Calculated properties

[BLYP] SrCa2LaIr (space group P4/mmm) (remark: doubtful: it includes the strain energy of another functional's geometry): formation enthalpy = -0.4 eV per atom
[rVV10] TaNbSnTe6 (space group Cm): formation enthalpy = -0.2 eV per atom
[PET-MAD-S 1.6 (machine-learned potential)] Al3GaSe6 (space group Cm): formation enthalpy = -0.9 eV per atom
[SevenNet-0 (machine-learned potential)] RuTlF6 (space group R-3m): formation enthalpy = -1.8 eV per atom
[r²SCAN] Mn4FeNi5 (space group P4/mmm): formation enthalpy = -0.2 eV per atom
[r²SCAN] Ta3VPt4 (space group Fmm2): formation enthalpy = -0.7 eV per atom
[PBEsol] MnFe2CuTe4 (space group P-42m) (remark: not the ground state): formation enthalpy = 0.1 eV per atom
[LDA] LaIrRhSnP (space group P4/nmm) (remark: doubtful: it includes the strain energy of another functional's geometry): formation enthalpy = -0.9 eV per atom